{"compound": "FeCoNi2 (110)", "space_group": "Pmm2", "system": "6.1 Å thin film", "method": "GGA-PBE", "electron work function [eV]": 4.92}
{"compound": "rhombohedral nickel subsulphide (0001)", "system": "4.7 Å thin film", "method": "GGA-PBEsol", "electronic density of states near the Fermi level (within about 0.2 eV) [states/eV per atom]": 1.260}